DFT results

A Zr dopant on a Hf site (Zr_Hf) in hafnium dioxide (HfO2) in No. 29 (charge -1, spin 1/2, about C1 symmetry, nucleus: Hf with 7 O at 2.05 to 2.23 Å, 3.39 Å from the atom with the most spin) was studied in DD-PBE0 on HSE06 geometries (remark: hardly checked against measurements for such a metal; the electron may be partly the host's own; the isotropic part lacks core polarization), where its isotropic ¹⁷⁷Hf hyperfine coupling a equals -4.94 MHz and its axial ¹⁷⁷Hf hyperfine coupling b (A∥ = a + 2b) equals 0.90 MHz.